DFT results

Calculations on the (112) symmetric tilt grain boundary about the [1-10] axis in θ-CuAl2, with Mg replacing Cu (solute coverage 1.21 atoms/nm²) with RPBE (remark: not checked against measurements; may include another fault beside the boundary; a lower structure may exist) yield an E_seg (best site, relative to the matching site in bulk CuAl2, negative if bound) of -0.85 eV.